Computed values

formula, space group, system, theory, remark, density of states within about 0.4 eV of the Fermi energy [states/eV per atom]
CoCu6Al7, P2/m, +0.75% biaxial strain in the (001) plane, r2SCAN+rVV10, "doubtful: the k-mesh, or the interpolation on it, may be too coarse", 0.243
Ge5Te6, R-3m, -, TASK, -, 0.409